Computed values

* monoclinic Mg$_3$Zn$_2$O$_5$ (space group C2/m): HSE computed minimum vertical band gap 4.790 eV
* rhombohedral HfZr$_3$Cl$_8$ (space group R3m): r2SCAN+D3(BJ) computed minimum vertical band gap 1.095 eV
* tetragonal HfZrGe$_2$O$_8$ (space group I$\bar{4}$m2), +3% biaxial strain in the (100) plane, other dimensions held: ωB97X computed minimum vertical band gap 10.94 eV
* rhombohedral Lu$_2$Se$_3$ (space group R$\bar{3}$c): optB86b-vdW computed minimum vertical band gap 2.176 eV
* alpha-cristobalite GeO$_2$, +3% biaxial strain in the (110) plane: GGA-PBEsol computed minimum vertical band gap 3.369 eV [measured: unstrained GeO2 (rutile, P42/mnm): band gap 4.68 eV]
* orthorhombic In$_3$AlSb$_4$ (space group Pmm2): GW (G₀W₀@HSE06) computed minimum vertical band gap 0.907 eV
* mercury indium aluminum bromide Hg2InAlBr4 (space group No. 8): GGA-PBEsol computed minimum vertical band gap 1.428 eV
* Bi2ScAlO6 (space group R3), +1.5% biaxial strain in the (0001) plane: N12-SX computed minimum vertical band gap 4.374 eV
* rhombohedral SrAg$_2$PbCl$_6$ (space group R$\bar{3}$), +0.75% uniaxial strain along [1-100]: SG4 computed minimum vertical band gap 3.321 eV
* monoclinic Ag$_2$NaInI$_4$ (space group P2/m): DFT-LDA computed minimum vertical band gap 1.836 eV
* rhombohedral Cs$_2$PbSe$_2$O$_8$ (space group R$\bar{3}$m): DSH computed minimum vertical band gap 7.407 eV
* rhombohedral Na$_4$LiI$_5$ (space group R$\bar{3}$m): HISS+SOC computed minimum vertical band gap 4.793 eV
* MgAgAs-type TiPtGe, +1.5% uniaxial strain along [110]: GW (G₀W₀@HSE06) computed minimum vertical band gap 2.316 eV
* monoclinic PbHgSTe (space group Cm): r2SCAN0 (remark: doubtful) computed minimum vertical band gap 2.000 eV
* Sr4SnTe5 (space group I4/mmm), +0.75% uniaxial strain along [001]: SG4 computed minimum vertical band gap 0.782 eV
* cubic Ba$_2$GaNbO$_6$ (space group Fm$\bar{3}$m), -1.5% biaxial strain in the (111) plane: GGA-PBEsol computed minimum vertical band gap 3.404 eV